Computed values

With DFT-r2SCAN, we obtain for the carbon–tin complex (C_i–Sn_Si) in diamond cubic Si [Fd-3m] (charge 0) (remark: such values missed their lab check; one k-point can split like atoms by about 0.3 eV; the frozen core may make Si's shifts 10 to 20% too large) an initial-state Si 2p BE shift vs. pristine bulk (one atom, 1.2 Å from defect center) of 0.18 eV, an initial-state Si 2p BE shift vs. pristine bulk (one atom, 1.8 Å from defect center) of 0.38 eV, a Si 2p binding-energy shift from the defect-free crystal in the initial-state approximation (average of 2 atoms 3.0 Å from the defect center) of -0.14 eV, a Si 2p binding-energy shift from the defect-free crystal in the initial-state approximation (average of 2 atoms 3.4 Å from the defect center) of -0.06 eV, a Si 2p binding-energy shift from the defect-free crystal in the initial-state approximation (average of 2 atoms 3.6 Å from the defect center) of -0.06 eV and an initial-state Si 2p BE shift vs. pristine bulk (one atom, 3.7 Å from defect center) of -0.12 eV.